Simulation summary

[r2SCAN-D4//ωB97X-D3(BJ)] gas-phase dissociative ionization e⁻ + SnHEt3 → SnEt3 + H⁺ + 2 e⁻ (remark: not checked against measurements): thermochemical threshold at 0 K = 16.67 eV
[r2SCAN-D4//ωB97X-D3(BJ)] gas-phase dissociative ionization e⁻ + C5Me5 → C10H14 (SMILES C=C1C(C)=C(C)C(C)=C1C) + H⁺ + 2 e⁻, parent molecule: pentamethylcyclopentadienyl radical (remark: not checked against measurements): thermochemical threshold at 0 K = 15.92 eV
[PBE0-D3(BJ)//ωB97X-D3(BJ)] the gas-phase dissociative electron attachment e⁻ + Ir(CO)(PMe3) → Ir(CO)⁻ + PMe3 (remark: not checked against measurements; includes a large, rough spin-orbit shift): thermochemical threshold at 0 K = 1.24 eV
[B2GP-PLYP-D3(BJ)//ωB97X-D3(BJ)] the gas-phase dissociative electron attachment e⁻ + AlMe2(NMe2) → AlMe2 + NMe2⁻ (remark: not checked against measurements): thermochemical threshold at 0 K = 3.61 eV
[r2SCAN-D4//ωB97X-D3(BJ)] gas-phase dissociative ionization e⁻ + TeH(OMe) → TeH + OCH3⁺ (rearranged) + 2 e⁻ (remark: not checked against measurements): thermochemical threshold at 0 K = 9.25 eV
[B2GP-PLYP-D3(BJ)//ωB97X-D3(BJ)] the gas-phase ion-pair formation e⁻ + ZrCl(OMe)3 → Zr(OMe)3⁺ + Cl⁻ + e⁻ (remark: not checked against measurements): thermochemical threshold at 0 K = 7.53 eV
[r2SCAN-D4//ωB97X-D3(BJ)] gas-phase ion-pair formation e⁻ + Mo(iPrCp)H → MoH⁺ + iPrCp⁻ + e⁻ (remark: not checked against measurements; a ground state's spin is unsure): thermochemical threshold at 0 K = 9.05 eV
[B2GP-PLYP-D3(BJ)//ωB97X-D3(BJ)] gas-phase electron-impact dissociative ionization FNO + e⁻ → O⁺ + NF + 2e⁻ (remark: not checked against measurements): thermochemical threshold at 0 K = 19.26 eV